Computed values

| formula | space group | functional | computed energy band gap [eV] |
|---|---|---|---|
| YBeScO4 | No. 62 | DFT-HSE06 | 6.14 |
| NaZnP | No. 129 | DFT-HSE06 | 1.79 |
| BePO3F | P21 | DFT-HSE06 | 8.62 |
| K3Au5In | No. 74 | DFT-PBE | 0.00 |